We ran r²SCAN on a cadmium dopant on an indium site (Cd_{In}) in a sheet of InGaSeTe (1 out of 9) and found that its lattice constant a is 4.009 Å, its height between the outermost atoms is 5.364 Å, its mean distance from the doped site to its 4 nearest neighbours is 2.763 Å and its change in area per atom is -2.134 %.

We ran r²SCAN on an aluminum dopant on a silicon site (Al_{Si}) in YCuSi (yttrium copper silicide) (P63/mmc, hexagonal) (1 out of 8) and found that its lattice constant a is 4.134 Å, its lattice constant c is 7.600 Å, its mean distance from the doped site to its 3 nearest neighbours is 2.426 Å and its change in volume per atom is 0.688 %.